DFT results

amorphous Ga-Zn-O with Ga:Zn = 1:5, O atom (bonded to 1 Ga and 3 Zn; 3.58 Å from the defect) at an O vacancy with one H 2.4 Å away (charge -1; as H on metal; the missing O was bonded to 4 Zn; the metals nearest to the vacant site are Zn at 1.6 Å, Zn at 1.6 Å, Zn at 1.8 Å, Zn at 2.3 Å and Zn at 3.2 Å)
functional: LAK on r2SCAN geometries
remark: such values missed their lab check; a learned potential made the glass; the structure isn't a minimum in HSE06; it may ionize in a larger cell; metals trap two of the electrons, and in HSE06 such forms are almost never as stable as charge +1
¹⁷O NMR quadrupolar coupling parameter C_Q: -2.44 MHz

a-In–Ga–Zn–O with cation ratio In:Ga:Zn = 5:1:3, O atom (bonded to 2 In, 1 Ga and 1 Zn at 2.01 to 2.15 Å), defect-free, quenched sample 6
functional: LAK on r2SCAN geometries
remark: such values missed their lab check; a learned potential made the glass
¹⁷O NMR quadrupolar coupling parameter C_Q: 1.95 MHz

amorphous In-Ga-O with In:Ga = 2:1, O atom (bonded to 2 In and 1 Ga; 3.14 Å from the defect) at interstitial H (charge +1; as a hydroxyl; nearest metals In at 2.5 Å, In at 2.6 Å, In at 2.8 Å, Ga at 2.8 Å and In at 3.1 Å)
functional: r²SCAN
remark: such values missed their lab check; a learned potential made the glass
¹⁷O NMR quadrupolar coupling parameter C_Q: 3.89 MHz
asymmetry parameter of the nuclear quadrupole interaction: 0.49

amorphous Ga-Zn oxide (Ga:Zn = 2:1), O atom (bonded to 2 Ga and 1 Zn at 1.82 to 1.95 Å), defect-free, quenched sample 4
functional: LAK on r2SCAN geometries
remark: such values missed their lab check; a learned potential made the glass
¹⁷O NMR quadrupolar coupling parameter C_Q: 5.38 MHz

amorphous In-Zn-O with In:Zn = 1:2, O atom (bonded to 3 In and 1 Zn; 3.46 Å from the defect) at an O vacancy holding one H (charge -1; as H on metal; the missing O was bonded to 2 In and 2 Zn; nearest metals Zn at 1.9 Å, In at 2.1 Å, Zn at 2.4 Å, In at 2.5 Å and Zn at 2.9 Å)
functional: LAK on r2SCAN geometries
remark: such values missed their lab check; a learned potential made the glass; it may ionize in a larger cell; metals trap two of the electrons, and in HSE06 such forms are almost never as stable as charge +1; includes a lasting rearrangement of the glass; the sign means little, as η is near 1
¹⁷O NMR quadrupolar coupling parameter C_Q: -2.60 MHz

a-In–Ga–Zn–O with cation ratio In:Ga:Zn = 2:3:1, O atom (bonded to 4 In at 2.11 to 2.33 Å), defect-free, quenched sample 7
functional: r2SCAN with semicore states
remark: such values missed their lab check; a learned potential made the glass
¹⁷O NMR quadrupolar coupling parameter C_Q: -1.65 MHz

amorphous In-Ga-O with In:Ga = 1:5, O atom (bonded to 1 In and 2 Ga; 2.86 Å from the defect) at an O vacancy (charge +2; the missing O was bonded to 1 In and 2 Ga; nearest metals Ga at 2.2 Å, Ga at 2.4 Å, Ga at 2.8 Å, Ga at 2.8 Å and In at 2.9 Å)
functional: LAK on r2SCAN geometries
remark: such values missed their lab check; a learned potential made the glass; the sign means little, as η is near 1
¹⁷O NMR quadrupolar coupling parameter C_Q: 4.47 MHz

amorphous In-Zn-O with In:Zn = 1:1, O atom (bonded to 3 In and 1 Zn; 3.00 Å from the defect) at an O vacancy (charge 0; the missing O was bonded to 3 In; nearest metals In at 2.0 Å, In at 2.3 Å, In at 2.6 Å, Zn at 3.2 Å and Zn at 3.3 Å)
functional: LAK on r2SCAN geometries
remark: such values missed their lab check; a learned potential made the glass; it may ionize in a larger cell
¹⁷O NMR quadrupolar coupling parameter C_Q: -2.49 MHz

a-In–Ga–Zn–O with cation ratio In:Ga:Zn = 1:3:6, O atom (bonded to 1 In, 1 Ga and 2 Zn; 3.54 Å from the defect) at an O vacancy holding one H (charge -1; as H on metal; the missing O was bonded to 1 In, 1 Ga and 2 Zn; nearest metals Zn at 1.5 Å, Ga at 1.7 Å, Zn at 2.0 Å, In at 2.6 Å and Ga at 3.5 Å)
functional: HSE06 on r2SCAN geometries
remark: such values missed their lab check; a learned potential made the glass; metals trap two of the electrons, and in HSE06 such forms are almost never as stable as charge +1
¹⁷O NMR quadrupolar coupling parameter C_Q: 3.11 MHz

a-In–Ga–Zn–O with cation ratio In:Ga:Zn = 3:2:1, O atom (bonded to 4 In; 2.68 Å from the defect) at an O vacancy with one H 2.8 Å away (charge -1; as H on metal; the missing O was bonded to 4 In; the metals nearest to the vacant site are In at 1.7 Å, In at 2.0 Å, In at 2.2 Å, In at 2.4 Å and Ga at 3.4 Å)
functional: r²SCAN
remark: such values missed their lab check; a learned potential made the glass; it may ionize in a larger cell; metals trap two of the electrons, and in HSE06 such forms are almost never as stable as charge +1
¹⁷O NMR quadrupolar coupling parameter C_Q: 2.87 MHz
asymmetry parameter of the nuclear quadrupole interaction: 0.25

amorphous In-Ga-O with In:Ga = 3:1, O atom (bonded to 2 In and 2 Ga at 1.90 to 2.33 Å), defect-free, quenched sample 5
functional: r2SCAN with semicore states
remark: such values missed their lab check; a learned potential made the glass
¹⁷O NMR quadrupolar coupling parameter C_Q: -2.45 MHz

amorphous Ga$_{2}$O$_{3}$ (a-Ga$_{2}$O$_{3}$), O atom (bonded to 3 Ga; 3.04 Å from the defect) at an O vacancy (charge +2; the missing O was bonded to 3 Ga; nearest metals Ga at 1.9 Å, Ga at 2.1 Å, Ga at 2.4 Å, Ga at 3.5 Å and Ga at 3.5 Å)
functional: HSE06 on r2SCAN geometries
remark: such values missed their lab check; a learned potential made the glass
¹⁷O NMR quadrupolar coupling parameter C_Q: 4.63 MHz